Formula, Case, Theory, Ground-state Bader charge of Ba [e]
baddeleyite-type hafnium oxide, "barium atom occupying a hafnium lattice site complexed with a tungsten atom occupying a hafnium lattice site, charge 0, atom: Ba with 8 O at 2.37 to 3.26 Å, part of the defect", r2SCAN, 1.58